Simulation summary

formula; space group; case; method; remark; result
BaSrCrNbO6; F-43m, No. 216; -; r2SCAN-L; not the ground state; maximum spin magnetic moment on a single atom 2.670 μ_B
Ba3Fe2BiO9; P-3m1, No. 164; neutral missing Fe atom (v_Fe), supercell size: 30 atoms; HSE; -; "electronic DOS in a window of about ±0.4 eV centered on the Fermi energy 0.095 states/eV per atom; electron spin polarization in an energy window around EF 75.86 %; total magnetic moment per cell 10 μ_B; maximum spin magnetic moment on a single atom 3.730 μ_B"
Ga5N2Sb3; Cm, No. 8; -; r²SCAN; -; electronic DOS in a window of about ±0.4 eV centered on the Fermi energy 0.129 states/eV per atom
TaWS2Se2; Pm, No. 6; Cl substituting for Se (Cl_Se) (site 1 of 4), site fraction 1/8; r2SCAN+D3(BJ); -; substitution energy 0.38 eV
In6GaBi2; -; thin (001)-oriented layer, thickness ≈ 8 Å, indices referred to the ordered cell; GGA-PBEsol; -; electronic DOS in a window of about ±0.2 eV centered on the Fermi energy 0.460 states/eV per atom
LiGaSi2O6; C2/c; Sb substituting for Si, 1 in 8; r²SCAN; -; "total magnetic moment per cell 1 μ_B; maximum spin magnetic moment on a single atom 0.239 μ_B"
Pd2AuSn; P4/mmm, No. 123; Ga substituting for Sn (Ga_Sn), site fraction 1/8; SevenNet-0 (machine-learned potential); -; substitution energy -0.07 eV
ordered Sc0.25In0.125Al0.625N; Pm, No. 6; neutral missing Al atom (v_Al) (site 2 of 5), supercell size: 32 atoms; GGA-PBEsol; -; "total magnetic moment per cell 3 μ_B; maximum spin magnetic moment on a single atom 0.544 μ_B"
ordered Cd0.6Zn0.4S0.4Se0.6 (11-20) surface; R3m, No. 160; t_film = 4.1 Å; HSE; -; "average nearest-neighbor distance 2.406 Å; extent of the slab's atomic coordinates along the surface normal 2.784 Å; minimum nearest-neighbour distance 2.258 Å"
Ti2Pd2Sn (0001) surface; R-3m, No. 166; t_film = 4.7 Å; r2SCAN+D3(BJ)-ATM; -; work function φ 4.26 eV
antimony oxysulfide (100) surface; Cmc21, No. 36; t_film = 3.9 Å; WC; doubtful: the cells may differ in a second way, such as a distortion that only some of them made, so their differences needn't come from the stated change; theoretical bandgap energy 1.88 eV
PdAuAl4 (101) surface; P4/mmm, No. 123; t_film = 10.3 Å; GGA-PBEsol; -; E_surf 1.26 J m-2
α-iron disilicide; -; Ca substituting for Fe (Ca_Fe), site fraction 1/8; r²SCAN; doubtful; "electronic DOS in a window of about ±0.4 eV centered on the Fermi energy 0.297 states/eV per atom; electron spin polarization in an energy window around EF 40.06 %; total magnetic moment per cell 4.41 μ_B; maximum spin magnetic moment on a single atom 0.936 μ_B"
ThIr2Ge2; P4/nmm, No. 129; -; HSE; -; theoretical bandgap energy 0.00 eV
Hf6InSb; Pm-3; Pb substituting for Sb, 1 in 4; r²SCAN; -; "cell parameter a 5.567 Å; mean dopant-site bond length (CN = 12) 3.152 Å; ΔV/V (per-atom volumes) 0.448 %"
Pt4Cu2Al9; P3m1, No. 156; neutral missing Al atom (v_Al) (site 8 of 9), supercell size: 45 atoms; BEEF-vdW; -; electronic DOS in a window of about ±0.4 eV centered on the Fermi energy 0.222 states/eV per atom
strontium scandate; Fd-3m, No. 227; Sn substituting for Sc (Sn_Sc), site fraction 1/8; DFT-LDA; doubtful: it includes the strain energy of another functional's geometry; substitution energy 6.10 eV
La9Ga4 (101) surface; I4/m, No. 87; t_film = 9.3 Å; HSE; doubtful: it includes the strain energy of another functional's geometry; E_surf 0.85 J m-2
Al3NPAs; P1, No. 1; C substituting for P (C_P) (site 2 of 2), site fraction 1/8; r²SCAN; doubtful; substitution energy 1.35 eV
tantalum diboride (110) surface; I41/amd, No. 141; t_film = 11.2 Å; HSE; doubtful: it includes the strain energy of another functional's geometry; E_surf 1.84 J m-2
CsGaBr4; Pnma; -; r2SCAN+D3(BJ)-ATM; -; ΔHf -1.60 eV per atom
Na3Ca2BiO6; Fddd, No. 70; neutral missing Ca atom (v_Ca), supercell size: 24 atoms; DD-r2SCANH; -; "theoretical maximum gap around the Fermi energy 2.630 eV; theoretical E_LUMO − E_HOMO 1.827 eV; total magnetic moment per cell 2 μ_B; maximum spin magnetic moment on a single atom 0.677 μ_B"
Ba4SbSe2Br; I4/mmm; S substituting for Se, 1 in 8; PET-OMat-S (machine-learned potential); -; substitution energy 0.09 eV
Ti2VGe2 (101) surface; P4/mbm, No. 127; t_film = 10.8 Å; vdW-DF2; -; electronic DOS in a window of about ±0.2 eV centered on the Fermi energy 0.787 states/eV per atom